## amorphous SiO2 surface with 1.4 free OH/nm², etch step (*O)3Si(OH) + HCl(g) → (*O)3SiCl + H2O(g) (HCl replacing OH), four-coordinate Si site, Si-O = 1.62/1.64/1.64/1.66 Å in the initial state, 1.62 Å bond dissociates, 1.45 nm² periodic cell
RPBE//r2SCAN+rVV10 results
remark: not checked against measurements; one patch of a glass that a learned potential made; one site of one small amorphous model; the surface is metastable, as it has a lower form
initial-state adsorption energy Ead (negative for binding): -0.07 eV

## Si(111) with one H on each top Si atom, etch step (*Si)SiBr3 + Br(g) → *Si• + SiBr4(g) (Br• breaking the last Si-Si back bond), simulation cell with a 1.15 nm² cross-section parallel to the surface
RPBE//r2SCAN+rVV10 results
remark: not checked against measurements; without the halogen atom's spin-orbit coupling
binding energy of the reactant on the surface before reaction (negative if bound): -0.16 eV
ΔE_rxn (separated reactants → separated products): -1.52 eV